Simulation summary

When an O atom (in Cl3H2HfO3Sn; bonded to H and Sn; accepting an H bond from O) of the adsorbed product of the step Sn-O-H* + HfCl4 → Sn-O-HfCl3* + HCl (earlier: SnCl4 binds at O-H and loses Cl as HCl, then H2O replaces the grafted group's Cl with OH, releasing HCl (three times)) on OH-terminated α-cristobalite SiO2(101) bearing 4.9 single Si–OH groups per square nanometer (surface coverage 0.61 nm⁻²) is calculated with HSE06 ΔSCF on r2SCAN+rVV10 geometries (remark: its lab check passed, but had no case like this; the product may have lower forms), the O 1s binding energy (referenced to the vacuum level of the adsorbate-free surface, calibrated to one measured line) is 538.69 eV and the ΔBE(O 1s) vs. the substrate peak is 0.74 eV.